Calculated properties

Al$_7$BN$_8$ (space group Cm), Pd$_{B}$, ordered alloy
functional: DD-RSH-CAM
distance from the Pd atom to its nearest neighbour, N (charge -1): 2.16 Å
displacement of the Pd atom from the lattice site (charge -1): 0.17 Å
distance from the Pd atom to its nearest neighbour, N (charge -2): 2.19 Å
displacement of the Pd atom from the lattice site (charge -2): 0.19 Å
distance from the Pd atom to its nearest neighbour, N (charge -3): 2.30 Å
displacement of the Pd atom from the lattice site (charge -3): 0.31 Å